Computed values

When the (001) face of orthorhombic SnCdAsP (space group No. 24) (a half-occupied layer of As termination above Sn) is calculated with r2SCAN+rVV10, the average surface stress (fxx + fyy)/2 (positive in tension) is 1.1 N/m. We ran r²SCAN on the (001) face of monoclinic CoFe7 (space group No. 12) (Fe termination above Fe, Fe, Fe and Co) and found that its electron work function is 3.8 eV. We ran r²SCAN on the (111) face of L12 IrMn3 (space group No. 221) (IrMn3 termination above IrMn3) and found that its electron work function is 4.7 eV. We ran r2SCAN with HSE06 band edges on an O monovacancy in double perovskite MoZnSr2O6 (space group No. 87) (site 8h at 0.22 0.3 0) (remark: further charges may be stable) and found that its ZPL (h⁺ capture at q = +1) is 2.75 eV, its reorganisation energy λ for hole capture by a centre of charge +1 is 0.88 eV, its average phonon energy for hole capture in charge state +1 is 69 meV, its classical NMP hole-capture barrier (initial charge state +1) is 1.00 eV, its luminescence peak if a centre of charge +1 captures a hole radiatively is 1.87 eV and its 300 K emission peak width (FWHM) for capture of a VBM hole by the +1 charge state is 0.62 eV. When La2(C3H2O6)3·6H2O (space group R32) is calculated with r2SCAN+rVV10, the electron affinity of the monolayer is 2.11 eV, the geometric thickness of one layer (without vdW radii) is 6.85 Å, the relaxation strain of the exfoliated layer is -5.1 %, the center-to-center distance between adjacent layers in the bulk is 7.00 Å and the shortest interlayer contact is 1.69 Å. When the (10-10) face of hexagonal SnCuY3S7 (space group No. 173) (S termination above S and Y, from the bulk band edges) is calculated with r²SCAN, the valence band maximum below the vacuum level is 5.7 eV. We ran HSE on O replacing N in tetragonal Sr3BN3 (space group No. 123) (site 1c at 0.5 0.5 0) and found that its (+/0) thermodynamic transition level below the conduction band edge is 0.01 eV. When H at an interstitial site in rock salt strontium telluride (space group No. 225) (in the growth that favours it most) is calculated with r2SCAN+rVV10 with HSE06 band edges (remark: further charges may be stable), the formation energy E_f of the defect with charge +1 for a Fermi level at the top of the valence band is 1.01 eV and the formation energy E_f of the defect with charge -1 for a Fermi level at the top of the valence band is 3.44 eV. When the (110) surface of pyrochlore Sc2Si2O7 (space group Fd-3m) (ending in half a plane of ScSi over 2 O) is calculated with r²SCAN, the perpendicular relaxation of the outermost scandium atoms away from the slab's central plane is -0.06 Å and the perpendicular relaxation of the outermost silicon atoms away from the slab's central plane is -0.21 Å. We ran HSE on the (110) surface of Si2ON2 (space group Cmc21) (ending in SiN over O, from the bulk band edges) and found that its CBM depth below vacuum is 1.2 eV. When Cl replacing O in gamma-dicalcium silicate (space group No. 62) (site 8d at 0.16 0.56 0.3, in the growth that favours it most) is calculated with r2SCAN with HSE06 band edges, the formation energy E_f of the defect with charge +1 for a Fermi level at the top of the valence band is -1.96 eV, the formation energy E_f of the defect with charge 0 for a Fermi level at the top of the valence band is 3.20 eV and the formation energy E_f of the defect with charge -1 for a Fermi level at the top of the valence band is 7.75 eV. When the (001) face of orthorhombic GaPtY (space group No. 62) (Y termination above Pt) is calculated with r²SCAN, the perpendicular relaxation of the outermost yttrium atoms away from the slab's central plane is -0.22 Å. When SiSe2 (space group P-4m2) is calculated with r2SCAN+rVV10, the exfoliation energy is 16.3 meV/Å², the exfoliation energy per atom is 69 meV atom⁻¹, the ionisation energy I of the free-standing layer is 5.10 eV and the electron affinity of the monolayer is 3.63 eV. When the complex formed by N at an interstitial site and P replacing Si in 4H-silicon carbide is calculated with HSE (remark: N_i can rearrange into a lower defect), the pairing energy (positive = bound) for Fermi energy at the valence band edge is -0.37 eV, the pairing energy (positive = bound) for Fermi energy at mid-gap is 0.55 eV, the pairing energy (positive = bound) for Fermi energy at the conduction band edge is 1.03 eV and the pairing energy (positive = bound) for neutral defects is 2.12 eV. We ran r2SCAN with HSE06 band edges on a Si monovacancy in monoclinic Al2Si2O7 (space group No. 15) (in the growth that favours it most) (remark: further charges may be stable) and found that its formation energy with the Fermi level at midgap is 6.52 eV. When C on O's site in Bi2Pt2O7 (space group Fd-3m) (site 48f at 0.42 0.12 0.12) is calculated with HSE (remark: further charges may be stable), the (0/-) thermodynamic transition level above the valence band edge is 0.95 eV and the (0/-) thermodynamic transition level below the conduction band edge is 1.14 eV. We ran r2SCAN+rVV10 with HSE06 band edges on F replacing Se in triclinic In2ZnTeSe3 (space group No. 1) (site 1a at 0.65 0.62 0.75, in the growth that favours it most) and found that its formation energy with the Fermi level at midgap is 1.17 eV. When a Be antisite on the Si site in wurtzite-derived beryllium silicon nitride (in the growth that favours it most) is calculated with r2SCAN with HSE06 band edges, the formation energy with the Fermi level at midgap is 1.09 eV. We ran r²SCAN on the (10-1) face of monoclinic BiAg5O4 (space group No. 14) (a half-occupied layer of Ag termination above O, O, Ag2Bi, Ag2O4, Ag2Bi, O, O and 4 Ag) and found that its lowest empty surface level below the bottom of the conduction band is 0.48 eV and its average surface stress (fxx + fyy)/2 (positive in tension) is 1.3 N/m. We ran r²SCAN on Ge replacing Al in corundum (alumina) (remark: some electrons of Ge_Al(-3) may be the host's own) and found that its (-/3-) thermodynamic transition level above the valence band edge is 7.04 eV. When the (102) face of chalcopyrite silver aluminum sulfide (space group No. 122) (S termination above Ag2Al2S2, from the bulk band edges) is calculated with r²SCAN, the valence band maximum below the vacuum level is 6.4 eV. We ran r2SCAN with HSE06 band edges on the S self-interstitial in orthorhombic Y4N2S3 (space group No. 58) (in the growth that favours it most) (remark: further charges may be stable) and found that its formation energy with the Fermi level at midgap is 3.02 eV. When La on Ca's site in Sr3CaO4 (space group Cmmm) (in the growth that favours it most) is calculated with r2SCAN with HSE06 band edges, the formation energy with the Fermi level at midgap is -1.76 eV. We ran r²SCAN on the (100) surface of HfZrO4 (space group I41md) (ending in O over HfZrO2, from the bulk band edges) and found that its valence band maximum below the vacuum level is 7.7 eV.